Computed values

Formula, Space group, Theory, Remark, E_f [eV/atom]
Zr4Au4AlGa3, P-43m, DFT-r2SCAN, -, -0.66
Sn2PtSe6, P-31m, DFT (LDA), doubtful: it relaxed to a cell whose proportions differ from the given one's by over 8%, -0.38
GaAl2Te3, C2/m, MACE-MPA-0+D3(BJ) (machine-learned potential), -, -0.31
Mg4CdHg5Te10, C2, DFT-HSE06, -, -0.61